Calculations on Tl2SrO4 (Pnma) with HSE06 yield a calculated band gap of 1.18 eV. Calculations on a (021) slab of CaZn7Te8O32 (C2, no. 5) with r2SCAN yield a surface energy of 0.78 J/m2. With QSGW with the vertex, we obtain for wurtzite GaN (P63mc) a band gap by QSGW with the vertex of 3.89 eV and a least direct gap by QSGW with the vertex of 3.89 eV. As measured, it has a band gap of 3.4 eV (wurtzite, at Γ) and a band gap of 3.4 eV (hexagonal). Calculations on Ca3Rh2Bi3 (Cmcm, no. 63) with r2SCAN yield a volume of 25.5 Å³/atom. With HSE06, we obtain for Ba3AlO5 (Pnma, no. 62) a calculated least direct gap of 1.87 eV. With G0W0 from r²SCAN (with r²SCAN's spin-orbit coupling added), we obtain for LiAuS (Fddd) a calculated least direct gap by G0W0 with spin-orbit coupling of 2.14 eV and a calculated excess of the least direct gap over the band gap by G0W0 with spin-orbit coupling of 0.00 eV. With r2SCAN, we obtain for a (10-10) slab of Ti4GaN2 (P63/mmc, no. 194) a surface energy of 1.99 J/m2. Calculations on the (001) surface of NbPdTe5 (Pnma) with r²SCAN+rVV10 yield a work function of 4.87 eV. Calculations on Vac_N^0 in Hf4BN2 (Cmcm, no. 63) (N-rich) with r2SCAN yield a defect formation energy of 4.23 eV. With HSE06, we obtain for CuIn2PSe2 (I-4m2, no. 119) a calculated least direct gap of 0.82 eV. With r2SCAN, we obtain for SrPbLa8Si6O26 (P3, no. 143) a density of 5.57 g/cm³, an energy above competing phases of 0 meV/atom and a cohesive energy of 6.74 eV/atom. With r2SCAN, we obtain for a (100) slab of ErCu4Au (F-43m, no. 216) an adsorption energy of whole H2O in r2SCAN of -1.01 eV. Calculations on V3SeCl7 (P63mc, no. 186) with r2SCAN yield a bulk modulus of 16 GPa. Calculations on inverse perovskite Ba3PbO with r²SCAN+rVV10 yield a net moment of 0.00 μB/atom. With HSE06, we obtain for Sr5Au2O8 (I4/mmm) a calculated least direct gap of 2.98 eV. Calculations on PrAsO3 (P21/m, no. 11) with r2SCAN yield an electronic permittivity by r2SCAN of 4.57. Calculations on the (110) surface of Sr2Pd2Sb (C2/c) with r²SCAN+rVV10 yield a surface energy of 0.94 J/m2. With an optimally tuned hybrid (PBE-based, with a spin-orbit correction), we obtain for CsCd4As3 (P4/mmm) a calculated excess of the least direct gap over the band gap, by the optimally tuned hybrid of 0.00 eV. With r2SCAN, we obtain for Sr5CaO6 (C2/m, no. 12) an energy of formation of -3.00 eV/atom. With r²SCAN+rVV10, we obtain for ThSc3As4 (Cmmm) an energy of formation of -1.58 eV/atom. With HSE06, we obtain for ZnSb2O4 (P42/mbc, no. 135) a calculated band gap of 3.63 eV. With r2SCAN, we obtain for CdPd3O4 (Pm-3n, no. 223) a density of 8.62 g/cm³, an energy above competing phases of 0 meV/atom, a cohesive energy of 3.83 eV/atom and a states at Fermi level of 0.14 per eV per atom. With HSE06, we obtain for BaMg2O3 (Cmc21) a calculated least direct gap of 5.18 eV. With HSE06, we obtain for Ga15HfSe40 (P1, no. 1) a calculated band gap of 0.95 eV. With r2SCAN, we obtain for Sc3As2 (Pnma) (remark: the magnetic order is undecided) a net moment of 0.17 μB/atom. With band alignment (HSE06, as a correction to r²SCAN+rVV10), we obtain for the (0001) surface of Mo2TeSe3 (P3m1) (remark: edges about 0.4 eV deeper on a face of like energy) a margin for making hydrogen at pH 7 by HSE06 of 0.21 eV, a margin for making oxygen at pH 7 by HSE06 of -0.51 eV and a limiting margin for splitting neutral water by HSE06 at the most stable face of -0.51 eV. Calculations on CsTl3Bi2 (P-62m) with r²SCAN+rVV10 yield a density of 8.84 g/cm³, a cohesive energy of 2.20 eV/atom and a states at Fermi level of 0.557 per eV per atom. Calculations on a (001) slab of NbGeAs (P4/nmm, no. 129) with r2SCAN yield a surface energy of 0.98 J/m2. With r2SCAN, we obtain for Y2AgGa (Fm-3m, no. 225) a shear modulus of 35 GPa and a Young's modulus of 90 GPa. With r2SCAN, we obtain for BaPbSi2O6 (Cmcm, no. 63) an electronic permittivity by r2SCAN of 3.19. Calculations on Sr3NbO6 (P21/c) with r2SCAN yield a shear modulus of 45 GPa and a Young's modulus of 117 GPa. Calculations on a (10-1) slab of ordered K0.5Li1.5Al2Se3 (C2/m, no. 12) with r²SCAN+rVV10 yield a surface energy of 0.51 J/m2.